Simulation summary

Si3Ge (P-4m2) with a substitutional Tl concentration of 7.5×10²⁰/cm³ (6.25% of Ge lattice sites), ordered-alloy model without spin-orbit coupling, periodic arrangement of neutral dopant atoms, undoped bulk r2SCAN cell dimensions | DFT-r2SCAN (remark: not checked against measurements) | EV − EF: 0.255 eV | CBM position above EF: 0.659 eV
clean anatase TiO2(101) surface, C atom (bonded to 2 H, C and S) of intact adsorbed BuSH, adsorption density 0.86 nm⁻² | PBEsol ΔSCF on r2SCAN+rVV10 geometries (remark: not checked against measurements) | core-level C 1s binding-energy shift (relative to C bonded to 2 H, C and S in gaseous BuSH): -0.46 eV
MgAl2O4 spinel in Fd-3m, interstitial Ar | G0W0@r2SCAN + r2SCAN relaxation energies (remark: not converged with the cell's size; a lower state may be missing; the carriers may be the host's own; the host's gap may be too narrow; the carriers probably lie mostly on the host's atoms; not checked against measurements) | (+/0) donor level above the valence band: 3.30 eV
gaseous GaMe(OMe)2, name: dimethoxo(methyl)gallium | binary-encounter-Bethe (BEB) theory on G0W0 levels//ωB97X-D3(BJ) (remark: this method missed its lab check) | maximum total EI cross section: 15.9 Å²
monoclinic (P21/c) Hf0.5Zr0.5O2 with Sc on 9.38% of the cation sites and V on 9.38% of the cation sites, stress-free, one quasi-random Hf13Zr13Sc3V3O64 cell | r2SCAN+rVV10 | Z*(Sc), mean: 3.94 e | Z*(Hf), mean: 5.27 e | Z*(Zr), mean: 5.33 e | Z*(V), mean: 5.60 e | Z*(O), mean: -2.60 e
reaction Ir(C2H4)2(Cp)* → Ir(cyclo[CCHCHCHCH])(C2H4)2* + H* on Ir(211) precovered with 7.7 CO per nm², slab cell with a surface area of 1.82 nm² | harmonic transition-state theory on optB88-vdW//rev-vdW-DF2 (remark: the same calculation in rev-vdW-DF2 missed its lab check on clean surfaces' barriers; the barrier may be far too high, as the top wasn't joined to the reactant; no saddle, as the path falls straight to the products; may be too fast, as any rise to the separated fragments isn't counted) | 200 °C forward rate constant, log10(k/s⁻¹): -0.2 | 300 °C forward rate constant, log10(k/s⁻¹): 2.0 | 400 °C forward rate constant, log10(k/s⁻¹): 3.5
amorphous In-Ga oxide (In:Ga = 2:1), In atom (bonded to 6 O; 2.63 Å from the defect) at interstitial H (charge -1; as a hydroxyl; nearest metals In at 2.4 Å, Ga at 2.4 Å, In at 2.6 Å, In at 2.6 Å and In at 3.1 Å) | DFT-r2SCAN (remark: not checked against measurements; a learned potential made the glass; metals trap two of the electrons, and in HSE06 such forms are almost never as stable as charge +1; includes a lasting rearrangement of the glass; without the cell's charged background, about 0.2 eV higher per unit of positive charge; with the core hole its sign may differ) | initial-state ΔBE(In 1s) vs. the In mean in the defect-free film: -0.11 eV | defect-induced initial-state shift in the In 1s binding energy of the same atom: 0.18 eV
β-Ga2O3 in C2/m, Ca on Ga's site next to Zr on Ga's site, charge +1, spin 1/2, on the Ga site with 6 O at a mean 2.00 Å and the Ga site with 6 O at a mean 2.00 Å, about C1 symmetry, nucleus: Zr with 6 O at 1.96 to 2.18 Å, part of the defect, 5.15 Å from the atom with the most spin | PBEsol on HSE06 geometries (remark: the isotropic part is numerically unsure by about 3 MHz; the isotropic part lacks core polarization) | ⁹¹Zr Fermi contact term A_iso: 0.12 MHz
amorphous In-Ga-Zn oxide (In:Ga:Zn = 3:1:1), 12 non-hydroxyl O atoms (those within 4 Å of the defect) at interstitial H (charge -1; as a hydroxyl; nearest metals In at 2.4 Å, In at 2.7 Å, In at 2.7 Å, In at 3.0 Å and Ga at 3.2 Å) | DFT-r2SCAN (remark: not checked against measurements; a learned potential made the glass; the structure isn't a minimum in HSE06; it may ionize in a larger cell; metals trap two of the electrons, and in HSE06 such forms are almost never as stable as charge +1; without the cell's charged background, about 0.2 eV higher per unit of positive charge) | site-averaged initial-state O 1s CLBE shift relative to the same sites without the defect: -0.05 eV
wurtzite aluminum nitride, defect pair of a Si dopant on an Al site and a Li dopant on an Al site, charge 0, spin 1/2, about C1 symmetry, nucleus: Si with 4 N at 1.71 to 1.80 Å, part of the defect, 3.78 Å from the atom with the most spin | PBEsol on HSE06 geometries (remark: the isotropic part lacks core polarization) | A_iso(²⁹Si): 1.22 MHz | anisotropic HF interaction constant b for ²⁹Si (defined by A∥ = a + 2b): -0.20 MHz
Si0.5Ge0.5(100)-(2×1) slab whose dimer atoms each carry one H, surface Si atom (bonded to H, Si and Ge, and to N of the adsorbate; level with the adsorbate-free surface's top heavy atom) beside reacted Al(NMe2)3 (inserted into a surface Ge-Si bond), adsorption density 0.82 nm⁻² | PBEsol ΔSCF on r2SCAN+rVV10 geometries (remark: its lab check passed, but had no case like this; one random arrangement of the alloy; other products may be lower) | Si 2p3/2 BE (vs. E_vac of the adsorbate-free surface, one-point calibration to experiment): 104.98 eV | Si 2p3/2 binding energy shift relative to the substrate peak: 0.90 eV
osmium in P6_3/mmc, No. 194, free-standing [0001] NW (diameter 1.24 nm), periodic cell of 37 atoms, current parallel to the wire, at 300 K | PBEsol on rescaled r2SCAN geometries (remark: not checked against measurements; functionals differ widely on its moments) | ratio of electrical conductivity to that of the bulk for a common constant relaxation time: 0.178